| compound | space group | case | functional | remark | ΔE_sub [eV] |
|---|---|---|---|---|---|
| orthorhombic WIrRh2 | No. 38 | substitutional Nb on the W site (NbW) (site 2 of 2), 1-in-8 replacement | SCAN+rVV10 | doubtful: it includes the strain energy of another functional's geometry | -1.40 |
| hexagonal MnCoGe | No. 194 | substitutional Ir on the Ge site (IrGe), 1-in-12 replacement | SevenNet-l3i5 (machine-learned potential) | - | 0.96 |
| alpha-Cr | - | substitutional Lu impurity (LuCr), 1-in-32 replacement | PET-OMat-S (machine-learned potential) | - | 2.84 |
| Y2Co12P7 | P-6 | S substituting for P (site 1 of 3), 1 in 14 | PBEsol | - | 0.82 |
| delafossite PdCoO2 | No. 166 | substitutional Si on the O site (SiO), 1-in-14 replacement | PBEsol | - | 4.08 |
| tetragonal Y4Au3Zn | No. 123 | substitutional Mg on the Zn site (MgZn), 1-in-4 replacement | r2SCAN+rVV10 | doubtful: it includes the strain energy of another functional's geometry | 0.72 |
| orthorhombic TlPO4 | No. 63 | substitutional Sn on the Tl site (SnTl), 1-in-6 replacement | HSE06 | doubtful: it includes the strain energy of another functional's geometry | -1.57 |
| HfNbTi2O8 | Pmm2 | F substituting for O (site 8 of 8), 1 in 16 | r2SCAN+D3(BJ) | - | 0.08 |
| orthorhombic Cd6SSe2Te3 | No. 25 | substitutional Cl on the Se site (ClSe), 1-in-4 replacement | PET-OMat-S (machine-learned potential) | - | -0.19 |
| trigonal PbGeTeO6 | No. 149 | substitutional S on the Te site (STe), 1-in-6 replacement | HSE06 | doubtful: it includes the strain energy of another functional's geometry | 1.44 |
| cubic BaSi2 | - | substitutional Mg on the Si site (MgSi), 1-in-16 replacement | optPBE-vdW | doubtful: it includes the strain energy of another functional's geometry | 0.40 |
| tetragonal VNi2Al | No. 123 | substitutional Cu on the Ni site (Cu_{Ni}), 1-in-16 replacement | PBEsol | - | 0.78 |
| rhombohedral HfNb3O6 | No. 148 | substitutional Se on the O site (SeO) (3-fold site), 1-in-24 replacement | r2SCAN | doubtful: two programs disagree under PBEsol | 4.67 |
| TiAl2 | Cmmm | Pb substituting for Al (site 3 of 3), 1 in 24 | PBEsol | - | 1.42 |
| rhombohedral Li2TlBiCl6 | No. 148 | substitutional Na on the Li site (NaLi), 1-in-6 replacement | r2SCAN | - | -0.03 |
| tetragonal Zn3GaO4 | No. 121 | substitutional Pb on the Ga site (PbGa), 1-in-4 replacement | r2SCAN | - | 1.41 |